Computed values

When triclinic Li₆Sn₂O₇ (P-1) is calculated with HSE06, the calculated band-gap energy is 4.6 eV.

When NiSe2 (P-3m1) is calculated with HSE06, the calculated band-gap energy is 0.0 eV.

We ran HSE06 on tetragonal CaMg₁₄FeO₁₆ (P4/mmm) and found that its calculated band-gap energy is 3.7 eV.

We ran HSE06 on monoclinic ScHf₅N₃ (C2/m) and found that its calculated band-gap energy is 0.0 eV.

When cubic MnInF₃ (Pm-3m) is calculated with HSE06, the calculated band-gap energy is 3.9 eV.

We ran HSE06 on monoclinic RbNaInF₅ (C2/c) and found that its calculated band-gap energy is 7.2 eV.

When cubic Rb₂CuInCl₆ (Fm-3m) is calculated with HSE06, the calculated band-gap energy is 1.2 eV.

When triclinic C₆H₁₁N₃O₆ (P-1) is calculated with HSE06, the calculated band-gap energy is 4.5 eV.

We ran HSE06 on Ag5VS4Cl2 (Amm2) and found that its calculated band-gap energy is 1.2 eV.

When Li3PSe4 (P-43m) is calculated with HSE06, the calculated band-gap energy is 3.0 eV.

When monoclinic Na₂CeCu₂S₄ (C2/m) is calculated with HSE06, the calculated band-gap energy is 1.3 eV.

When tetragonal Sc₂TiSnN (P4/mmm) is calculated with r²SCAN, the calculated band-gap energy is 0.0 eV.

When rhombohedral Rb₄La₃PuSe₈ (R-3m) is calculated with HSE06, the calculated band-gap energy is 2.5 eV.

We ran HSE06 on trigonal ZrGe₂O₆ (P-31m) and found that its calculated band-gap energy is 5.3 eV.

We ran HSE06 on orthorhombic ZnScInS₃ (Cmcm) and found that its calculated band-gap energy is 2.1 eV.

We ran r2SCAN+rVV10 on Rb2CoPd2S4 (Fmmm) and found that its calculated band-gap energy is 0.8 eV.